Compound, Symmetry, Method, Plasma energy [eV], √⟨v_F²⟩ [×10⁵ m/s], Figure of merit ρ_0λ [×10⁻¹⁶ Ω m²], Smallest principal plasma frequency [eV], Largest intraband plasma frequency [eV], Best-axis ρλ [×10⁻¹⁶ Ω m²]
KTi3Si2O(PO4)6, P-31c, r²SCAN+U, 0.16, 0.19, 418, 0.09, 0.25, 206
Ta2CuP, P2_1/m, DFT (r2SCAN), 2.68, 3.93, 29.9, 2.34, 2.91, 27.0
Ti4N3, C2/m, DFT (r2SCAN), 3.62, 3.81, 14.9, 3.24, 4.05, 12.2
MgPt9Sn2, P4/mmm, DFT (r2SCAN), 3.00, 3.05, 18.0, 2.24, 3.31, 15.2
La2Ag2Sn, P4/mbm, DFT (r2SCAN), 3.15, 4.15, 21.6, 2.88, 3.28, 20.2
Ca6Mg5Zn, Cmmm, DFT (r2SCAN), 5.02, 6.25, 13.1, 4.91, 5.22, 12.2
ScRh2IrB, P4/mmm, DFT (r2SCAN), 3.71, 3.49, 13.0, 3.62, 3.89, 12.1
CoCrN2, I-42d, DFT (r2SCAN), 0.72, 1.70, 166, 0.71, 0.73, 166